We ran BEEF-vdW on the (101) surface of MnFe2F8 (I-42m) (8.7 Å film) (remark: not the ground state; doubtful: it includes the strain energy of another functional's geometry) and found that its γ_surf is 0.41 J/m2.
We ran DFT (PBEsol) on the (110) Nb₃Rh surface (Fm3̄m, cubic) (6.8 Å thick) and found that its γ_surf is 2.55 J/m2.
When the (010) surface of Sc6Te3SeS2 (C2/m) (11.6 Å film) is calculated with PET-OMat-S (machine-learned potential), the γ_surf is 0.87 J/m2.
When the (101̄0) MgCeCu₂ surface (P6₃/mmc, hexagonal) (3.9 Å thick) is calculated with DFT (PBEsol), the γ_surf is 1.55 J/m2.